Task: estimate the revPBE result for the (100) face of PdCoGe₂ (Pmn2₁, no. 31) (10.2 Å film) (remark: doubtful: it includes the strain energy of another functional's geometry).
Answer: surface energy per unit area 1.21 J m-2

Task: estimate the PET-OMat-S (machine-learned potential) result for the (001) face of rock-salt yttrium monoantimonide (15.3 Å film).
Answer: surface energy per unit area 0.52 J m-2

Task: estimate the r²SCAN+D3(BJ) result for the (001) surface of monoclinic HfO2 (P21/c) (7.9 Å film).
Answer: surface energy per unit area 1.83 J m-2

Task: estimate the vdW-DF-cx result for the (100) face of O'3-sodium nickel dioxide (10.0 Å film) (remark: doubtful: it includes the strain energy of another functional's geometry).
Answer: surface energy per unit area 1.26 J m-2

Q: What does GGA-PBE give for the (010) surface of FeCoNi (Imm2) (7.0 Å film) (remark: doubtful: it includes the strain energy of another functional's geometry)?
A: The surface energy per unit area is 2.36 J m-2.

Task: estimate the PET-MAD-S 1.6 (machine-learned potential) result for the (100) face of Ti₅ZrN₆ (C2/m, no. 12) (12.8 Å film).
Answer: surface energy per unit area 1.61 J m-2

Task: estimate the PET-OMat-S (machine-learned potential) result for the (112̄0) face of AgAu (R3̄m, no. 166) (5.9 Å film).
Answer: surface energy per unit area 0.84 J m-2

Q: What does GGA-PBE give for the (110) face of SnTiS₄ (Imma, no. 74) (10.0 Å film) (remark: doubtful: it includes the strain energy of another functional's geometry)?
A: The surface energy per unit area is 0.26 J m-2.

Q: What does r²SCAN give for the (010) face of Mo₂WTa₃ (Amm2, no. 38) (4.8 Å film)?
A: The surface energy per unit area is 3.34 J m-2.

Task: estimate the GGA-PBE result for the (112̄0) face of PbSnGe₂ (R3m, no. 160) (4.5 Å film).
Answer: surface energy per unit area 0.46 J m-2

Q: What does DFT-LDA give for the (10-10) surface of Hf3CN2 (P-3m1) (5.5 Å film)?
A: The surface energy per unit area is 3.36 J m-2.

Task: estimate the vdW-DF-C09 result for the (100) surface of Ni2Cu5 (C2/m) (12.4 Å film).
Answer: surface energy per unit area 2.63 J m-2

Q: What does GGA-PBEsol give for the (001) face of NiLaMg₂ (Cmcm, no. 63) (16.5 Å film)?
A: The surface energy per unit area is 1.01 J m-2.

As measured, ZrO2 (tetragonal, P42/nmc) has a mean surface energy of 0.9 J/m² (powder, nanostructure, surface enthalpy, nanocrystalline, area from XRD crystallite size, oxide melt solution calorimetry).
Task: estimate the GGA-PBE result for the (100) surface of ZrO2 (P42/nmc) (10.8 Å film) (remark: doubtful: it includes the strain energy of another functional's geometry).
Answer: surface energy per unit area 1.02 J m-2

Task: estimate the PET-OMAD-S (machine-learned potential) result for the (001) face of Al₃Ag (C2/m, no. 12) (9.6 Å film).
Answer: surface energy per unit area 0.97 J m-2

Task: estimate the GGA-PBE result for the (001) face of MoW₂Si₆ (C222, no. 21) (6.6 Å film) (remark: doubtful: it includes the strain energy of another functional's geometry).
Answer: surface energy per unit area 2.10 J m-2

Task: estimate the GGA-PBEsol result for the (010) face of FeCuSrO₃ (Amm2, no. 38) (7.9 Å film).
Answer: surface energy per unit area 0.71 J m-2

Task: estimate the GGA-PBEsol result for the (0001) face of AlGaO₃ (R3̄, no. 148) (4.5 Å film) (remark: doubtful: it includes the strain energy of another functional's geometry).
Answer: surface energy per unit area 1.47 J m-2

Task: estimate the GGA-PBE result for the (110) face of cubic lanthanum(III) hydride (7.9 Å film).
Answer: surface energy per unit area 0.68 J m-2

Experimentally, Si (Fd-3m) has a surface energy of 1.24 J/m² (single crystal, solid-vapour).
Task: estimate the GGA-PBEsol result for the (001) face of elemental silicon-II (12.4 Å film).
Answer: surface energy per unit area 1.19 J m-2

Task: estimate the GGA-PBE result for the (100) face of NiPtGeSi (Pmn2₁, no. 31) (3.6 Å film).
Answer: surface energy per unit area 1.09 J m-2

Q: What does MEAM (force field) give for the (001) face of Fe₂Mn (Fmmm, no. 69) (5.9 Å film)?
A: The surface energy per unit area is 2.31 J m-2.

Q: What does rSCAN give for the (11-20) surface of AgAuSSe (R3m) (8.0 Å film) (remark: doubtful: it includes the strain energy of another functional's geometry)?
A: The surface energy per unit area is 0.15 J m-2.

Q: What does r²SCAN give for the (010) face of SnCa₂Ge (Amm2, no. 38) (7.0 Å film)?
A: The surface energy per unit area is 0.95 J m-2.